Computed values

compound & space group & case & functional & remark & lattice thermal conductivity at 300 K (with only the defect's mass change) [W/(m K)] \\
\hline
3C-SiC & F-43m, no. 216 & substitutional Sn impurity at the C site, charge +2, 2 unpaired electrons, no free-carrier scattering, 1e20 defects/cm³ & HSE06 (partly with r2SCAN force constants) + T-matrix and Boltzmann transport & the same calculation in r2SCAN missed its lab check on dopants that give free carriers; leaves out scattering by the defect's spin or reorientation; may not be converged in the phonon mesh; rough, as its electronic state depends on the k-points & 198 \\